Computed values

Crystal  Space group  Functional  Result
BeCaO2  No. 122  G0W0@r2SCAN, before the exciton  computed G₀W₀ quasiparticle gap (excitonic effects neglected) 7.72 eV
Cu6CrO8  P-1  r2SCAN meta-GGA  G 45 GPa; Young's modulus 120 GPa